Simulation summary

* CoAl6 (001) in #71, 9.8 Å thick film: PET-OMat-S (machine-learned potential) surface energy per unit area 0.81 J/m2
* zinc blende AlN (110), 10.8 Å thick film: RPBE (remark: doubtful: it includes the strain energy of another functional's geometry) surface energy per unit area 2.33 J/m2
* zinc blende TaC (110), 13.6 Å thick film: DFT-LDA (remark: doubtful: it includes the strain energy of another functional's geometry) surface energy per unit area 2.54 J/m2 [experiment: TaC (phase not stated): mean surface energy 1.29 J/m² (1373 K)]
* brookite (TiO2), (010) slab, 13.8 Å thick film: SevenNet-l3i5 (machine-learned potential) surface energy per unit area 0.81 J/m2 [experiment: TiO2 (brookite, Pbca): mean surface energy 1 J/m² (calorimetry)]
* PtTe (11-20) in #166, 7.9 Å thick film: SevenNet-l3i5 (machine-learned potential) surface energy per unit area 0.66 J/m2
* Fe2Co (010) in #69, 6.0 Å thick film: EAM (force field) surface energy per unit area 1.67 J/m2
* NiSn (001) in #62, 8.7 Å thick film: r²SCAN+rVV10 surface energy per unit area 1.42 J/m2
* CoNi2Si6 (11-20) in #164, 7.5 Å thick film: GGA-PBE (remark: doubtful: it includes the strain energy of another functional's geometry) surface energy per unit area 1.36 J/m2